Simulation summary

LaH2Cl, neutral vacant hydrogen site (6-fold site) in a sheet, 72-site supercell by r²SCAN => electron affinity 3.96 eV
(10-10) Zn6S5Se surface in P31m, #157, film 17.2 angstroms in thickness by GAM => electron affinity 3.46 eV
BiSF in P63mc, (11-20) surface, 8.1 Å film by r²SCAN => electron affinity 3.51 eV
(11-20) BaSbAsO6 surface in P312, #149, film 7.7 angstroms in thickness by GGA-PBEsol => electron affinity 4.57 eV
(100) zinc telluride surface in P4_2/mnm, #136, film 14.8 angstroms in thickness by DFT-LDA => electron affinity 4.12 eV; vs expt.: ZnTe (F-43m): electron affinity 3.5 eV (approximate value)
(001) β-zinc molybdenum oxide surface, film 9.7 angstroms in thickness by TASK => electron affinity 4.16 eV
(010) CdHgS2 surface in Pmc2_1, #26, film 21.5 angstroms in thickness by r²SCAN => electron affinity 5.12 eV
PoHgSe2 in C2/m, sheet, 1 layer by HSEsol => electron affinity 3.73 eV